Computed values

formula & symmetry & case & functional & calculated E$_g$ [eV] & observed \\
\hline
W$_2$CdMgO$_8$ & P2 & - & PBE0 & 5.30 & - \\
ZnSiN2 & P3m1 & -0.5% uniaxial strain along [0001] & GW (G₀W₀@LDA) & 2.04 & - \\
strontium hydride & Pnma & lattice fixed to that of BaH$_2$ & HSE06@PBE & 4.11 & - \\
β-tridymite SiO2 & P63/mmc & -3% uniaxial strain along [1-100], other dimensions held & DFT-PBEsol & 5.50 & unstrained SiO2 (phase not stated): band gap = 9.0 eV (300 K) \\
Sb$_2$TeSe & P3m1 & - & DFT-HSE06 & 0.22 & - \\
NaCrO2 & C2/m & -1.5% biaxial strain in the (001) plane & PBE+U & 3.12 & - \\
SrGaGeH & P3m1 & +1% biaxial strain in the (10-10) plane & HSE06@PBE & 0.84 & - \\
TiSiC$_2$ & R3m & lattice fixed to that of ZrSiC$_2$ & r2SCAN+rVV10 & 1.38 & - \\
AgCrHfS4 & P2/m & +1.6% uniaxial strain along [100], other dimensions held & HSE03 & 1.07 & - \\
ZnCdTe$_2$ & R3m & - & GLLB-SC & 1.43 & - \\
SnHfO$_4$ & P$\bar{4}$m2 & external pressure of 20 GPa & HSE06@PBE & 3.68 & - \\
tetragonal lead titanate & - & +0.75% strain applied along the [110] axis & GW (G₀W₀@PBE) & 3.79 & - \\
ZnCdMg$_2$O$_4$ & P4mm & - & DFT-PBE & 0.70 & - \\
Sn$_5$CdO$_6$ & Cm & - & HSE06+D3(BJ) & 1.00 & - \\
In$_6$As$_3$SbP$_2$ & P31m & - & HSE03 & 0.61 & - \\
GaScYN$_3$ & P3m1 & -1.2% (0001) biaxial strain & GLLB-SC & 2.26 & - \\